Computed values

[DFT-r2SCAN] CsRbAu2Te2Se4 (C2), +0.5% uniaxial strain along [100]: lowest Γ-point phonon frequency excluding acoustic modes (imaginary reported as negative) = 14.27 cm-1, average ε∞ = 6.470, polarization-averaged long-wavelength refractive index = 2.544
[DFT-HSE06] monoclinic zinc molybdenum oxide (P2/c), under biaxial strain of -3% in the (100) plane: lowest Γ-point phonon frequency excluding acoustic modes (imaginary reported as negative) = 95.09 cm-1
[DFT-r2SCAN] orthorhombic Au4Eu2GaIn2Zn (C222) (remark: without LO-TO splitting): highest Γ-point phonon frequency = 175 cm-1
[DFT-PBEsol] rhombohedral scandium sesquiselenide (R-3c): calculated lowest direct bandgap = 1.054 eV; vs experiment: Sc2Se3 (Fddd): band gap = 2.13 eV